DFT results

compound & case & functional & remark & result \\
\hline
OH/H-terminated Si(100)-(2×1) (one of each per dimer, all OH on the same side of the dimer row) & reaction O-H* + Hf(MeCp)2Me(OMe) → O-Hf(MeCp)2(OMe)* + CH4 (Hf(MeCp)2Me(OMe) = methoxo(methyl)bis(methylcyclopentadienyl)hafnium), 1.18 nm² cell & r2SCAN+rVV10 & - & interatomic distance across the newly formed Hf–O bond in the relaxed product 1.97 Å \\
disordered RuO2 layer on Ru(0001), with 3.8 OH per nm² (a model of ruthenium's native oxide) & reaction O-H* + Hf(NEtMe)4 → O-Hf(NEtMe)3* + HNEtMe (Hf(NEtMe)4 = tetrakis(ethylmethylamido)hafnium), 1.57 nm² cell & r2SCAN+rVV10 & one patch of a glass that a learned potential made & interatomic distance across the newly formed Hf–O bond in the relaxed product 2.00 Å \\
a-InGaZnO$_4$ slab with 6.9 surface OH per nm² & reaction O-H* + HfCp(NMe2)3 → O-Hf(C5H5)(NMe2)2* + HNMe2 (HfCp(NMe2)3 = (cyclopentadienyl)tris(dimethylamido)hafnium), 1.16 nm² cell & r2SCAN+rVV10 & one patch of a glass that a learned potential made; the slab has a lower form & interatomic distance across the newly formed Hf–O bond in the relaxed product 1.91 Å \\
a-HfO$_2$ slab with 6.7 surface OH per nm² & reaction Hf(NEtMe)4 → Hf(NEtMe)3* + NEtMe* (Hf(NEtMe)4 = tetrakis(ethylmethylamido)hafnium), 1.19 nm² cell & r2SCAN+rVV10 & one patch of a glass that a learned potential made & interatomic distance across the newly formed Hf–O bond in the relaxed product 2.32 Å; interatomic distance across the newly formed N–Hf bond in the relaxed product 2.15 Å \\
ZnO(0001) (wurtzite, hydroxylated, bridging OH 5.6/nm²) & reaction O-H* + HfCp(NMe2)3 → O-Hf(C5H5)(NMe2)2* + HNMe2 (HfCp(NMe2)3 = (cyclopentadienyl)tris(dimethylamido)hafnium), 1.08 nm² cell & r2SCAN+rVV10 & other bonds change too; the polar slab has an unscreened field & interatomic distance across the newly formed Hf–O bond in the relaxed product 2.14 Å \\
TiN(111) + 1 ML O (next-layer N sites) + 1/3 ML H (on O) & reaction O-H* + Hf(OiPr)4 → O-Hf(OiPr)3* + iPrOH (Hf(OiPr)4 = tetraisopropoxohafnium), 1.62 nm² cell & r2SCAN+rVV10 & - & interatomic distance across the newly formed Hf–O bond in the relaxed product 1.99 Å \\
4H-SiC(0001), with one OH on each top Si atom & reaction O-H* + Hf(NEtMe)4 → O-Hf(NEtMe)3* + HNEtMe (Hf(NEtMe)4 = tetrakis(ethylmethylamido)hafnium), 1.80 nm² cell & r2SCAN+rVV10 & on the hexagonally stacked one of this polytype's two terraces & interatomic distance across the newly formed Hf–O bond in the relaxed product 1.98 Å \\
hydroxylated hexagonal La2O3(0001), with 10.0 OH per nm² & reaction HfCp(NMe2)3 → Hf(C5H5)(NMe2)2* + NMe2* (HfCp(NMe2)3 = (cyclopentadienyl)tris(dimethylamido)hafnium), 1.20 nm² cell & r2SCAN+rVV10 & crowded by its periodic images; the slab has a lower form; the surface has many forms, and lower ones may exist & interatomic distance across the newly formed Hf–O bond in the relaxed product 2.25 Å; interatomic distance across the newly formed N–La bond in the relaxed product 2.63 Å \\